Bi3SbTe6 (space group Pm, monoclinic) by r²SCAN+rVV10 => volume 34.5 Å³ per atom
beta-LiPb (space group Pm-3m), (110) surface, 22.7 Å film by DFT (PBE) (remark: doubtful) => density of states within about 0.2 eV of the Fermi level 0.355 states/eV per atom
Ag2LiCl2Br (space group P3m1, trigonal) by HSE06 hybrid DFT => calculated smallest direct gap 3.116 eV
W2MoS3Se3 (space group Cm) by HSE06 hybrid DFT => calculated smallest direct gap 1.833 eV
Cd4STeSe2 (space group Pm, monoclinic) by DFT-LDA => shear modulus (Hill average) 16.31 GPa, Young's modulus (Hill average) 44.65 GPa, highest zone-centre vibration of the computed cell 272.4 cm⁻¹, energy of mixing from Cd4SSe3 and Cd4STe3 in the Pmm2 structure 7.021 meV/atom, Poisson's ratio (Hill average) 0.369, longitudinal speed of sound in a polycrystal 3.698 km/s
Pd (space group Fm-3m, cubic), (110)-oriented surface, 8.2 Å thick layer by DFT-LDA (remark: doubtful: the average over energy may be far from the value at the Fermi level itself, and can even change the other way) => density of states within about 0.2 eV of the Fermi level 2.239 states/eV per atom
intermetallic CuAl (space group P-6m2, hexagonal), Pb substituting for Cu (Pb_Cu), 1-in-18 replacement by r2SCAN meta-GGA (remark: doubtful) => substitution energy 3.29 eV
In4AlSb5 (indium aluminum antimonide) (space group Imm2, orthorhombic), (100)-oriented surface, 9.1 Å thick layer by DFT (PBE) => electron affinity 3.66 eV
AuAlSe2 (gold aluminum selenide) (space group Pmn21, orthorhombic), free-standing 2D crystal, 1-layer by PBE+D3(BJ) => calculated smallest direct gap 0.844 eV
CoAl (space group R-3m), neutral Al vacancy, 32-atom cell by DFT (PBEsol) => density of states within about 0.4 eV of the Fermi level 0.912 states/eV per atom, spin polarisation near the Fermi level -32.30 %, largest spin moment on one atom 0.956 μB
HgMg4S5 (space group Cm), Br substituting for S (site 2 of 5), 1 in 15 by r2SCAN meta-GGA (remark: doubtful: the moment doesn't fit the electron count, so bands are partly filled on this k-mesh) => net spin moment of the cell 0.556 μB, largest spin moment on one atom 0.058 μB
NbWS2Te2 (space group Cm, monoclinic), free-standing 2D crystal, 1-layer by r²SCAN+D3(BJ) => density of states within about 0.2 eV of the Fermi level 0.585 states/eV per atom
NiCu (space group P-6m2) by DFT (PBE) => lattice constant a 2.509 Å, lattice constant c 4.168 Å
BaPbSn2O6 (barium lead tin oxide) (space group Amm2, orthorhombic) by r2SCAN meta-GGA => lattice constant a 8.213 Å, lattice constant b 5.806 Å, lattice constant c 5.839 Å
intermetallic Ru3Ni (space group Pmmm, orthorhombic), (110)-oriented surface, 4.3 Å thick layer by DFT (PBEsol) => surface energy 2.46 J/m²
zincblende InP, Ga substituting for In (Ga_In), 1-in-16 replacement by DFT (PBE) => substitution energy -0.25 eV
TaMoGe2Si2, (100) film, about 8 Å thick (on the ordered crystal's own axes) by SCAN => density of states within about 0.2 eV of the Fermi level 0.557 states/eV per atom
MnP2O6 (space group P-31m), neutral P vacancy, 27-atom cell by DFT (PBEsol) => net spin moment of the cell 10 μB, largest spin moment on one atom 2.954 μB
AlGaMgO4 (aluminum gallium magnesium oxide) (space group R3m, rhombohedral), (11-20)-oriented surface, 4.8 Å thick layer by HSEsol => electron affinity 3.39 eV
TaVN2 (tantalum vanadium nitride) (space group P-6, hexagonal) by PET-OMat-S (machine-learned potential) => elastic constant C44 147.7 GPa, highest zone-centre vibration of the computed cell 680.8 cm⁻¹, Poisson's ratio (Hill average) 0.279, longitudinal speed of sound in a polycrystal 6.860 km/s, transverse speed of sound in a polycrystal 3.797 km/s, elastic Debye temperature 576.2 K
ZrTiSi2 (zirconium titanium silicide) (space group Pmn21, orthorhombic), (010)-oriented surface, 13.4 Å thick layer by DFT (PBEsol) => surface energy 2.68 J/m²
InGaSe2 (indium gallium selenide) (space group P63mc, hexagonal), free-standing 2D crystal, layer count 3 by r²SCAN+D3(BJ) (remark: doubtful) => ionization potential 6.00 eV
InAlNSb (space group P3m1) by DFT (PBEsol) => energy of formation -0.01 eV per atom
As2Te3, free-standing 2D crystal by DFT (PBEsol) => energy of formation 0.13 eV per atom